Calculated properties

Task: estimate the r2SCAN+rVV10 result for the reaction Ta(NtBu)(NEt2)3 → Ta(NtBu)(NEt2)2* + NEt2* (dissociative adsorption) on bare α-Al2O3(0001) (1.37 nm² cell).
Answer: length of the new Ta-O bond in the product 2.08 Å and length of the new N-Al bond in the product 1.83 Å